{"formula": "C2/c Li3TaO4(001) on F-43m NbRuSb(100)", "xc": "r2SCAN+rVV10", "work of separation [J/m²]": 1.11, "shortest distance across [Å]": 2.06, "interface dipole [eV]": 0.17}
{"formula": "antifluorite Rh2P(110) with a rhombohedral Ni3C(10-14) overlayer", "xc": "r2SCAN+rVV10", "work of separation [J/m²]": 3.66, "shortest distance across [Å]": 2.04, "contact potential [eV]": -0.62}
{"formula": "TiO2(101) [I41/amd] with a rhombohedral Bi4Se3(0001) overlayer", "xc": "r2SCAN+rVV10", "remark": "this method failed a lab check: work of separation", "work of separation [J/m²]": 0.31}
{"formula": "orthorhombic SnS(100) with a rhombohedral KHoS2(10-14) overlayer", "xc": "r2SCAN+rVV10", "work of separation [J/m²]": 0.48, "shortest distance across [Å]": 2.83, "interface dipole [eV]": -0.66}
{"formula": "Au(111)–Ca-ended CaTiO3(010) interface", "xc": "r2SCAN+rVV10", "remark": "this method failed a lab check: a work of adhesion's change between two substrates", "work of separation [J/m²]": 0.82, "work of adhesion (at most twice the metal's surface energy) [J/m²]": 0.82, "contact angle [degrees]": 110}
{"formula": "cubic BeS(110) with a monoclinic TaSb2(10-1) overlayer", "xc": "r2SCAN+rVV10", "remark": "this method failed a lab check: work of separation", "work of separation [J/m²]": 0.22}
{"formula": "rhombohedral RbErS2(10-14) with a trigonal Te(10-10) overlayer", "xc": "r2SCAN+rVV10", "work of separation [J/m²]": 0.35, "shortest distance across [Å]": 2.84, "interface dipole [eV]": 0.72}
{"formula": "rhombohedral ZrCl2(0001) with an orthorhombic GeSe(100) overlayer", "xc": "r2SCAN+rVV10", "work of separation [J/m²]": 0.30, "shortest distance across [Å]": 3.47, "interface dipole [eV]": 0.18}
{"formula": "Im-3m Mo(100) on Pnma SrIn2O4(001)", "xc": "r2SCAN+rVV10", "remark": "this method failed a lab check: work of separation", "work of separation [J/m²]": 2.35}
{"formula": "Ag(001)–WO3(010) interface", "xc": "r2SCAN+rVV10", "remark": "this method failed a lab check: a work of adhesion's change between two substrates", "work of separation [J/m²]": 0.71, "work of adhesion (at most twice the metal's surface energy) [J/m²]": 0.71, "contact angle [degrees]": 117}
{"formula": "α-BaCu2S2(001) with an orthorhombic TiGe2(111) overlayer", "xc": "r2SCAN+rVV10", "remark": "this method failed a lab check: work of separation", "work of separation [J/m²]": 1.50}
{"formula": "K(110)–baddeleyite-type ZrO2(111) interface", "xc": "r2SCAN+rVV10", "remark": "this method failed a lab check: a work of adhesion's change between two substrates", "work of separation [J/m²]": 0.39, "work of adhesion (at most twice the metal's surface energy) [J/m²]": 0.26, "contact angle [degrees]": 0}
{"formula": "Cd(0001)–O-ended PtCoO2(0001) interface", "xc": "r2SCAN+rVV10", "remark": "this method failed its lab check", "work of separation [J/m²]": 2.46, "work of adhesion (at most twice the metal's surface energy) [J/m²]": 0.92, "contact angle [degrees]": 0}
{"formula": "R-3m KNdTe2(10-11) on Pc Ag2ZnSiO4(010)", "xc": "r2SCAN+rVV10", "work of separation [J/m²]": 0.88, "shortest distance across [Å]": 2.36, "interface dipole [eV]": -0.83}
{"formula": "sillenite Bi12SiO20(110) with a fcc Pt(100) overlayer", "xc": "r2SCAN+rVV10", "remark": "this method failed a lab check: work of separation", "work of separation [J/m²]": 1.48}
{"formula": "P-3m1 Sc2C(0001) on P4/mmm BaNb4O6(001)", "xc": "r2SCAN+rVV10", "work of separation [J/m²]": 2.38, "shortest distance across [Å]": 2.15, "contact potential [eV]": 1.07}
{"formula": "chalcopyrite CaGeN2(001) with a cubic Fe(100) overlayer", "xc": "r2SCAN+rVV10", "remark": "this method failed a lab check: work of separation", "work of separation [J/m²]": 2.64}
{"formula": "tetragonal CdSiAs2(110) with a cubic AlAs(110) overlayer", "xc": "r2SCAN+rVV10", "work of separation [J/m²]": 1.67, "shortest distance across [Å]": 2.40, "interface dipole [eV]": 0.04}
{"formula": "Ni(001) on RuO2(101) (rutile structure)", "xc": "r2SCAN+rVV10", "work of separation [J/m²]": 2.97, "work of adhesion (at most twice the metal's surface energy) [J/m²]": 2.97, "contact angle [degrees]": 89, "spacing [Å]": 1.40}
{"formula": "rutile RuO2(110) with a trigonal PtSe2(0001) overlayer", "xc": "r2SCAN+rVV10", "work of separation [J/m²]": 0.47, "shortest distance across [Å]": 1.81, "contact potential [eV]": -0.50}
{"formula": "Pm-3m TiIr3(100) on Fm-3m ErSb(100)", "xc": "r2SCAN+rVV10", "work of separation [J/m²]": 3.12, "shortest distance across [Å]": 2.64, "contact potential [eV]": 1.03}
{"formula": "trirutile MgSb2O6(100) with a tetragonal CdZnTe2(100) [zincblende (110)] overlayer", "xc": "r2SCAN+rVV10", "work of separation [J/m²]": 0.78, "shortest distance across [Å]": 1.94, "interface dipole [eV]": -1.20}
{"formula": "tetragonal AlGaAs2(112) [zincblende (110)] with a cubic BP(110) overlayer", "xc": "r2SCAN+rVV10", "work of separation [J/m²]": 1.59, "shortest distance across [Å]": 2.06, "interface dipole [eV]": 0.91}
{"formula": "P63/mmc Zr(0001) on P6/mmm YCu5(0001)", "xc": "r2SCAN+rVV10", "work of separation [J/m²]": 3.44, "shortest distance across [Å]": 2.54, "contact potential [eV]": -0.26}